Calculated properties

According to PBE, the (0001) surface of A-type Lu2O3 [P-3m1] (17.2 Å film) has a calculated minimum vertical band gap of 3.742 eV. Measurements on bulk Lu2O3 (Ia-3) find a band gap of 5.5 eV. At the PET-OMAD-S (machine-learned potential) level, the (100) monoclinic Ru$_3$Rh$_4$ surface [C2/m, #12] (13.4 Å film) shows a γ$_{surf}$ of 2.81 J/m². At the PET-OMat-S (machine-learned potential) level, orthorhombic ordered In$_{0.2}$Al$_{0.8}$Sb [Imm2, #44] shows a heat of formation of -0.13 eV per atom. According to MACE-MPA-0 (machine-learned potential), the (11$\bar{2}$0) trigonal SrCd$_2$PSb surface [P3m1, #156] (9.0 Å film) has a γ$_{surf}$ of 0.50 J/m². At the MACE-MPA-0 (machine-learned potential) level, In substituting for Sn (next to 6 Ag and 3 Sc) in ScAgSn [P31m] (1 in 9) shows an energy of substitution of 0.33 eV. According to rVV10, a Bi substitutional on Se (Bi$_\text{Se}$) (next to 3 Mo) in trigonal TaMoS$_2$Se$_2$ [P3m1, #156] (1 in 8) has an electronic density of states near the Fermi level (within about 0.4 eV) of 0.527 states/eV per atom. At the r2SCAN+rVV10 level, an atomically thin sheet of rhombohedral GeSb$_2$Se$_4$ [R3m, #160] (1 layer) (remark: doubtful) shows an ionisation energy of 4.98 eV. According to PBE, the (010) orthorhombic Hf$_3$CoPd$_2$Ge$_3$ surface [Amm2, #38] (17.7 Å film) has a ⟨d$_{NN}$⟩ of 2.586 angstrom, a height difference between the highest and lowest nuclei in the film of 16.15 angstrom and a closest atom–atom distance of 2.420 angstrom. According to SevenNet-0 (machine-learned potential), rhombohedral ordered CuIn$_{0.5}$Al$_{0.5}$O$_2$ [R$\bar{3}$m, #166] has an incompressibility of 139 GPa. At the PBEsol level, a neutral O monovacancy (V$_\text{O}$) (site 2 of 4) in orthorhombic HfTi$_2$GeO$_8$ [Cmm2, #35] (24-atom cell) shows an average outward movement of the atoms coordinating the defect site of 0.084 angstrom and a maximum atomic displacement in the host lattice of 0.237 angstrom. According to WC, a P substitutional on C (P$_\text{C}$) in rhombohedral ordered Zr$_{0.5}$Ti$_{0.5}$C [R$\bar{3}$m, #166] (25% P) has an electronic density of states near the Fermi level (within about 0.4 eV) of 0.219 states/eV per atom. According to HSE06, the (11$\bar{2}$0) rhombohedral ordered CdSe$_{0.2}$Te$_{0.8}$ surface [R3m, #160] (9.2 Å film) has an electron affinity of 3.81 eV. At the PBE level, GeSiO4 [Cmmm] shows a heat of formation of -2.00 eV per atom. At the optB86b-vdW level, an atomically thin sheet of monoclinic ZrSnS$_4$ [P2/m, #10] (2 layers) shows an ionisation energy of 6.67 eV. According to PBE+D3(BJ), an atomically thin sheet of Al$_3$BN$_4$ (remark: doubtful: it includes the strain energy of another functional's geometry) has a mixing enthalpy ΔH$_{mix}$ with respect to BN and AlN in the same 2D structure of 196.7 meV atom⁻¹. At the LDA level, the (100) orthorhombic ordered Cd$_{0.2}$Hg$_{0.8}$S surface [Imm2, #44] (6.2 Å film) shows an electron affinity of 4.89 eV.